{"compound": "In2Sn2O6IBr", "space_group": "Fmmm, No. 69", "method": "r²SCAN+D3(BJ)", "remark": "doubtful: it includes the strain energy of another functional's geometry", "alloy formation enthalpy from the Pmmm parent compounds InSnO3Br and InSnO3I [meV per atom]": 7.034}